Calculated properties

At the r2SCAN meta-GGA level, a (100) film of Ca2AlF8 (about 13 Å thick (on the ordered crystal's own axes), with Mg for the outermost Ca) shows a calculated E_gap of 0.00 eV.
According to DFT (PBEsol), Rb2MgSnTe4 in I-42m has a formation energy of -0.73 eV/atom.
At the r2SCAN meta-GGA level, the (110) surface of Sc2PtSn in P4/mmm (6.9 Å film) shows a surface formation energy of 0.92 J m-2.
According to r²SCAN+D3(BJ), In2Ga2SSe3 in P3m1 has an a-axis lattice constant of 3.846 Å and a c-axis length of 16.46 Å.
At the HSE06 hybrid DFT level, Bi substituting for Ta in ZrTi2TaN4 in P2/m (1 in 4) shows a ΔE_sub of 6.85 eV.
According to r2SCAN meta-GGA, a neutral Cu vacancy in CuCd2GaS4 in Cm (32-atom cell) has an average outward displacement of the defect's nearest neighbors of -0.010 Å and a largest atomic shift in the host crystal of 0.218 Å.
At the r²SCAN+SOC level, the point defect Bi_Te (site 2 of 4) in monoclinic Cd4 S1 Te4 Zn1 in Cm (substituted fraction x = 1/12) (remark: doubtful: it includes the strain energy of another functional's geometry) shows a ΔE_sub of 1.93 eV.
At the r²SCAN+D3(BJ) level, the point defect Cl_Se (site 1 of 2) in trigonal Hf5 S8 Se2 in P3m1 (substituted fraction x = 1/6) (remark: doubtful: the moment doesn't fit the electron count, so bands are partly filled on this k-mesh) shows a total spin moment per cell of 0.552 μB and a largest single-site spin moment (m_max) of 0.081 μB.